Cs$_{2}$NiBrCl$_{5}$ (#107) / PET-OMat-S (machine-learned potential) (remark: without LO-TO splitting) / top optical phonon: 334 cm-1